| compound | symmetry | case | functional | remark | result |
|---|---|---|---|---|---|
| monoclinic Ga2O3 | - | Mg atom occupying a Ga lattice site complexed with a Si atom occupying a Ga lattice site (Mg_Ga–Si_Ga), charge +1, spin 1/2, on the Ga site with 4 O at a mean 1.84 Å and the Ga site with 6 O at a mean 2.00 Å, about C1 symmetry, nucleus: Mg with 6 O at 2.00 to 2.14 Å, part of the defect, 2.14 Å from the atom with the most spin | r²SCAN on HSE06 geometries | the sign means little, as η is near 1 | quadrupole coupling eQVzz/h of ²⁵Mg 4.08 MHz |
| MgO | Fm-3m | Ga on Mg's site next to Sc on Mg's site, charge +1, spin 1/2, about C2v symmetry, nucleus: Mg with 6 O at 2.08 to 2.11 Å, 4.13 Å from the atom with the most spin, mean of 2 alike | hybrid DFT (HSE06) | this charge is never the stable one | quadrupole coupling eQVzz/h of ²⁵Mg 0.62 MHz; net spin on the atom (in its Voronoi cell) 0.007 electrons; net s spin on the atom (in its PAW sphere) 0.002 electrons; net p spin on the atom (in its PAW sphere) 0.001 electrons |
| alpha-Al2O3 | R-3c | C on O's site next to Mg on Al's site, charge 0, spin 1/2, about C1 symmetry, nucleus: Mg with 5 O at 1.94 to 2.17 Å, part of the defect, 2.44 Å from the atom with the most spin | r²SCAN on HSE06 geometries | - | quadrupole coupling eQVzz/h of ²⁵Mg 7.59 MHz; net spin on the atom (in its Voronoi cell) 0.027 electrons |
| C | Fd-3m | Mg on C's site next to a vacancy of C, charge -2, spin 1, about D3d symmetry, nucleus: Mg with 6 C at 2.06 to 2.07 Å, part of the defect, 2.06 Å from the atom with the most spin | DD-PBE0 on HSE06 geometries | - | quadrupole coupling eQVzz/h of ²⁵Mg -8.76 MHz; net spin on the atom (in its Voronoi cell) 0.052 electrons |